First-principles data

Crystal	Space group	Case	Functional	Remark	Result
monoclinic (P21/c) HfO2 with Bi on 12.5% of the cation sites and compensating vacancies on 3.12% of the O sites	-	stress-free, one quasi-random Hf28Bi4O62 cell	LDA	not checked against measurements	energy relative to the polar o-phase (Pca2_1) -13.3 meV per formula unit
gas-phase ion-pair formation e⁻ + Zn(CH2tBu)Cl → Zn(CH2tBu)⁺ + Cl⁻ + e⁻	-	-	PBE0-D3(BJ)//ωB97X-D3(BJ)	not checked against measurements	reaction threshold energy from thermochemistry at 0 K 7.80 eV
Mo_4 adsorbed on pristine β-Mo2N(001)	-	lowest flat-lying form	PBEsol	-	min. d(Mo–Mo), intracluster 2.39 Å; shortest bond length to surface N 2.08 Å; net Bader charge of the cluster 0.43 e; net spin magnetisation of the cluster by Hirshfeld partitioning 0.0 Bohr magnetons; cluster–support adhesion energy, E_adh (gas-phase cluster fixed in the adsorbed geometry as reference, positive for binding) 12.04 eV
clean W(110)	-	ordered monolayer of the carboxylic acid C11H5F17O2 (R-COOH → RCOO* + ½ H2, R = 1H,1H,2H,2H-perfluorodecyl), 2.36 molecules per nm², 1 per cell	rev-vdW-DF2	not checked against measurements	monolayer formation energy per molecule from the uncoated substrate and the vapor (negative values favorable) -2.79 eV; monolayer formation energy per unit area from the uncoated surface and the gas (negative if favourable) -6.6 eV/nm²; work function of the surface without the monolayer 5.05 eV
gas-phase reaction Pt(nacnac)2 → Pt(nacnac) + nacnac	-	nacnac: N,N'-dimethyl-2,4-pentanediiminato	PBE0-D3(BJ)	not checked against measurements	enthalpy of bond dissociation at 298 K 400.5 kJ mol⁻¹; reaction entropy change at 298 K, 1 bar 279 J/(mol K)
InGaZnO4	P2/m	Li on Zn's site next to interstitial H, Ga and Zn ordered in rows, charge 0, C1 symmetry, local vibrational mode: the 3rd highest of 3, a bend or wag of H across its bond to O	HSE06 at r2SCAN's lattice	-	harmonic frequency 1075 1/cm
NiAl	Pm-3m	in tension along [111], other stresses relaxed	r2SCAN	past the first instability in r2SCAN	[1-10] lateral strain at a longitudinal tensile strain of 15% -2.9 %; [1-10] lateral strain at a longitudinal tensile strain of 17.5% -3.4 %; [1-10] lateral strain at a longitudinal tensile strain of 20% -3.9 %; [1-10] lateral strain at a longitudinal tensile strain of 22.5% -4.3 %; [1-10] lateral strain at a longitudinal tensile strain of 25% -4.8 %; [1-10] lateral strain at a longitudinal tensile strain of 27.5% -5.2 %
metal-ferroelectric-metal stack of (111)-oriented Pca2_1 Hf0.5Zr0.5O2 and Rh(111) electrodes at zero bias	-	6 cation planes thick, ordered alloy, fcc Rh strained to fit the film, abrupt single-domain model, polarization counted from cubic fluorite, polarized from bottom to top, with one O vacancy just above cation plane 5 from the bottom (by its place in the cubic fluorite), on a site that is threefold in the bulk, one per 45 Å², neutral cell	RPBE on r2SCAN+rVV10 geometries	not checked against measurements; the defect is spread over several sites	vacancy creation energy referred to O2 at 0 K, with no correction 4.09 eV
the gas-phase dissociative ionization e⁻ + Ir(SiH3)(CO) → Ir(SiH3) + CO⁺ + 2 e⁻	-	-	CCSD(T)//ωB97X-D3(BJ)	not checked against measurements; includes a large, rough spin-orbit shift	reaction threshold energy from thermochemistry at 0 K 16.53 eV
glassy In2O3	-	H atom (neighbours In at 1.84 Å (which has 5 O), In at 1.99 Å (4 O); nearest O at 2.50 and 2.59 Å) at interstitial H (charge -1; as H on metal; nearest metals In at 1.8 Å, In at 2.0 Å, In at 2.8 Å, In at 3.2 Å and In at 3.3 Å)	HSE06 on r2SCAN geometries	such values missed their lab check, which had only other elements; a learned potential made the glass; usually not the lowest form at this charge	²H QCC (C_Q) 0.045 MHz; electric field gradient asymmetry parameter 0.68
amorphous WO3 with 4.1 OH per nm² (a model of tungsten's native oxide)	-	reaction O-H* + MoO2Cl2 → O-MoO2Cl* + HCl at a full inhibitor layer of butanethiol (bound by BuSH + OH* → C4H9S* + H2O; 4.1 per nm²), less one molecule per cell,, 1.46 nm² cell	optB88-vdW//r2SCAN+rVV10	not checked against measurements; one patch of a glass that a learned potential made	transition-state energy relative to the separated reactants 0.13 eV; activation barrier from the adsorbed state 1.14 eV; TS energy on the inhibited surface relative to that on the uninhibited surface, each at its best site 0.41 eV; E(adsorbed products) − E(separated reactants) -1.14 eV; reaction energy including product desorption, relative to the separated reactants -0.65 eV
bare Cu(111)	-	ordered monolayer of the phosphonic acid C8H19O3P (R-PO(OH)2 → RPO3* + H2, R = octyl), 4.55 molecules per nm², 1 per cell	rev-vdW-DF2	this kind of calculation missed its lab check; such changes were mostly too negative	work function change upon coating -1.18 eV
polar orthorhombic HfO2 (space group 29) with a cation-site Ce fraction of 6.25%	-	clamped to the polar phase's (001) plane at -3% biaxial strain, in its own lowest orientation, one quasi-random Hf30Ce2O64 cell	r2SCAN+rVV10	-	CN_eff(Ce) 6.6; mean Ce bond length 2.248 Å; CN_eff(Hf) 6.8; mean Hf bond length 2.125 Å; CN_eff(O) 3.4; mean O bond length 2.129 Å
4H-SiC	-	substitutional Nb on the Si site (NbSi), on the quasi-cubic site of Si, net spin 0 μB at charge +1 and 1 μB at charge 0	r2SCAN	this method missed its lab check	(0/+1) level relative to the valence band maximum 1.78 eV; donor ionization energy (0/+1) 0.82 eV
wurtzite Al0.75Sc0.25N co-doped with Mg on 2.08% of cation sites and O on 2.08% of anion sites	-	stress-free, one quasi-random Al35Sc12MgN47O cell, single domain	HSE06	not checked against measurements	elastic constant C11 328 GPa; elastic constant C12 146 GPa; elastic constant C13 130 GPa; elastic constant C33 240 GPa; elastic constant C44 106 GPa
Ge4Se3S	P-1, No. 2	C in an interstitial position (C_i), an ordered alloy, in the growth that favours it most, with chemical potentials relative to the elements of 0 eV for C	r2SCAN+rVV10 with HSE06 band edges	a lower state may be missing; not checked against measurements	defect formation energy ΔH_D,q (q = +4, E_F = E_V) 3.51 eV; defect formation energy ΔH_D,q (q = +2, E_F = E_V) 2.91 eV; defect formation energy ΔH_D,q (q = +1, E_F = E_V) 3.10 eV; defect formation energy ΔH_D,q (q = 0, E_F = E_V) 3.41 eV; defect formation energy ΔH_D,q (q = -1, E_F = E_V) 3.79 eV; defect formation energy ΔH_D,q (q = -2, E_F = E_V) 4.33 eV
MoO2(PO4)(OH)(H2O)²⁻ ion in water solution	-	octahedral, singlet, ligand bound by 2 phosphoryl O; ligand, in any protonation state: phosphate	B3LYP-D4/C-PCM with 12 explicit outer waters	-	average distance from molybdenum to the bound phosphoryl oxygen 2.096 Å; mean Mo–O(oxido) bond length 1.713 Å; average Mo–O distance to the hydroxo ligands 1.893 Å; mean Mo–O(aqua) distance 2.609 Å; no. of H-bonds donated to outer H₂O 2; number of HOH···solute hydrogen bonds from the outer waters 10
elementary step Ru(C6H6)(CHD)* → Ru(C6H6)* + CHD* over Ru(10-15)	-	chd: 1,3-cyclohexadiene	rev-vdW-DF2	this method puts whole depositions too far uphill	reaction energy for separately adsorbed reactants and products -2.12 eV
non-crystalline Al2O3 with 7.2 surface OH groups per square nanometer	-	MoO2Cl2 adsorbed on a full inhibitor layer of butylphosphonic acid (bound by BuPO3H2 + OH* → PC4H10O3* + H2O; 5.4 per nm²), 1.11 nm² cell, gas at 10 Pa	transition-state theory on optB88-vdW//r2SCAN+rVV10	not checked against measurements; one patch of a glass that a learned potential made; the reference layer relaxed to a lower form; the slab has a lower form; with estimated vibrations	log10(equilibrium coverage) of the molecularly adsorbed species at 400 °C, as a fraction of sites and with reactions neglected -9.2
the reaction N2H4* → NH2NH* + H* on Mo(111)	-	-	harmonic transition-state theory on RPBE//rev-vdW-DF2	-	decadic logarithm of the forward rate coefficient in s⁻¹ at 200 °C 8.4; decadic logarithm of the forward rate coefficient in s⁻¹ at 300 °C 9.2; decadic logarithm of the forward rate coefficient in s⁻¹ at 400 °C 9.7; base-10 logarithm of the per-site reverse rate constant in s⁻¹ at 300 °C and unit coverages -1.3; log10 of the reactive sticking coefficient at 300 °C -2.1
gas-phase reaction Se(NEtMe)2 → Se(NHMe)(NEtMe) + C2H4	-	-	CCSD(T)//PBE0-D3(BJ)	not checked against measurements	reaction enthalpy ΔH_r at T = 298 K 79.6 kJ mol⁻¹
reaction Si2H6* → SiH3SiH2* + H* on Si-terminated CoSi2(111) precovered with 6.3 CH2CHCH2 per nm²	-	1.12 nm² cell	rev-vdW-DF2	the surface itself rearranges; the search may have missed a lower arrangement of the layer; the barrier may be too low, as DFT didn't follow the whole path; a lower path may have been missed	TS Si···H distance (bond cleavage) 2.38 Å; imaginary frequency of the transition state (magnitude, rigid slab) 83 1/cm; net Bader charge of the adsorbate at the transition state -0.47 e; change in forward activation energy on including zero-point energy -0.04 eV
zinc-blende GeSi	F-43m	interstitial Ni, ordered model, neutral, 1e20 defects/cm³, 300 K, relaxation-time approximation	HSE06 (partly with r2SCAN force constants) + T-matrix and Boltzmann transport	the same calculation in r2SCAN missed its lab check; the real, disordered material conducts heat much less well; rough, as an atom is too loosely held to be harmonic	50% accumulation frequency of the lattice thermal conductivity 1.7 THz; phonon mean free path ℓ at which the normalised accumulated κ is 50% 520 nm
the reaction CH3OH* → CH2OH* + H* on Rh(111) precovered with 9.9 CO per nm²	-	1.01 nm² cell	rev-vdW-DF2	not checked against measurements	reaction energy for separately adsorbed reactants and products 0.60 eV
the gas-phase abstraction Ni(tmeda)Cl2 + CH3 → Ni(tmeda)Cl + CH3Cl	-	tmeda: tetramethylethylenediamine	transition-state theory with Eckart tunneling on PBE0-D3(BJ)//ωB97X-D3(BJ)	not checked against measurements; spin-contaminated; a far lower saddle may exist	log10 of the bimolecular rate constant in cm³/(molecule·s) at 100 °C (high-pressure limit) -22.7; log10 of the bimolecular rate constant in cm³/(molecule·s) at 200 °C (high-pressure limit) -20.8; log10 of the bimolecular rate constant in cm³/(molecule·s) at 300 °C (high-pressure limit) -19.6; log10 of the bimolecular rate constant in cm³/(molecule·s) at 400 °C (high-pressure limit) -18.7
gaseous SnMeI	-	name: iodo(methyl)tin	B2GP-PLYP-D3(BJ)//ωB97X-D3(BJ)	not checked against measurements; probably a little low, as the bonds to iodine come out too short	E(neutral) − E(anion) with both at the neutral equilibrium geometry 1.13 eV; VDE of the anion 1.35 eV
the gas-phase dissociative electron attachment e⁻ + Rh(acac)2 → Rh(acac)⁻ + acac	-	acac: acetylacetonato	PBE0-D3(BJ)//ωB97X-D3(BJ)	not checked against measurements; a ground state's spin is unsure	reaction threshold energy from thermochemistry at 0 K 3.40 eV
SrHfO3 (perovskite, 8 f.u.) with Y-for-Sr substitution (×2) and Sr vacancy (×1)	-	lowest arrangement found, stress-free, space group Pm, pseudocubic axes a ≤ b ≤ c, single domain at 0 K and fixed strain	PBEsol	not checked against measurements	ε_r along a between E = −1 and +1 MV/cm 28.3; dielectric polarisation induced along a by a 1 MV cm⁻¹ field in the lower-permittivity sense 2.40 μC/cm²; ESD at 1 MV/cm along a (stiffer bias polarity) 1.20 J/cm³; field-induced polarization along a at 1 MV/cm (softer sense) 2.43 μC/cm²; stored energy density at 1 MV/cm along a (softer field polarity) 1.21 J/cm³
interstitial O in the subsurface of Ni/Si-terminated NiSi(111)	-	axes b < a < c, the most weakly bound atom of an adsorbed layer of 5.2 O atoms/nm² (4 per cell), with the others left on the surface, most stable site 2.15 to 4.3 Å deep	rev-vdW-DF2	the layer reconstructs the surface, and other reconstructions may be lower	lowest of the three O normal-mode frequencies in a rigid host 360 1/cm; median of the three oxygen vibration frequencies in the rigid-lattice approximation 417 1/cm; O vib. freq. (fixed host, max. of 3 modes) 539 1/cm
SiO2	P3121	α-quartz structure, in tension along [10-10], other stresses relaxed	r2SCAN	-	[-12-10] lateral strain at a longitudinal tensile strain of 1% -0.2 %; [-12-10] lateral strain at a longitudinal tensile strain of 2.5% -0.4 %; [-12-10] lateral strain at a longitudinal tensile strain of 5% -0.8 %; [-12-10] lateral strain at a longitudinal tensile strain of 7.5% -1.1 %; [-12-10] lateral strain at a longitudinal tensile strain of 8.8% -1.3 %; [-12-10] lateral strain at a longitudinal tensile strain of 10% -1.6 %
Cu at the Rh/β-Si3N4 coincidence phase boundary, (111) plane of Rh against (0001) plane of β-Si3N4	-	one solute atom per 1.56 nm², matched at 25:3 surface cells, rotated by 30°, Si3N4 strained by 2% and 2%	r2SCAN	not checked against measurements; an idealized interface, with no sites tried inside the Si3N4; the host has moments that may be an artifact; may not be fully relaxed	free-surface segregation energy of a solute from a substitutional site in bulk Rh to the Rh fracture surface (negative if bound) -0.33 eV
the gas-phase dissociative electron attachment e⁻ + MoCl4(NEtMe) → MoCl4 + NEtMe⁻	-	-	ωB97M-V//ωB97X-D3(BJ)	not checked against measurements	reaction threshold energy from thermochemistry at 0 K 1.14 eV